Calculated properties

Crystal	Case	Functional	Remark	Total net spin on hafnium atoms [electrons]	Total net spin on oxygen atoms [electrons]	Total net spin on tin atoms [electrons]
monoclinic HfO$_2$	tin-oxygen pair (Sn$_{Hf}$–O$_{i}$), charge -1, spin 1/2, about C1 symmetry	HSE06 hybrid DFT	this charge is never the stable one	-0.04	1.04	0.00